Computed values

* low-density amorphous InGaZnO4 (4.75 g/cm³), H atom (neighbours Ga at 1.64 Å (which has 3 O), In at 2.00 Å (4 O); nearest O at 2.61 and 2.70 Å) at an O vacancy holding two H (charge +1; as two H on metals; the missing O was bonded to 2 In and 1 Ga; nearest metals Ga at 1.7 Å, In at 2.0 Å, In at 2.4 Å, Ga at 3.3 Å and Zn at 3.9 Å): HSE06 on r2SCAN geometries (remark: a learned potential made the glass; the structure isn't a minimum in HSE06; this form is never the stable one in HSE06) net s spin on the atom (in its PAW sphere) 0.005 electrons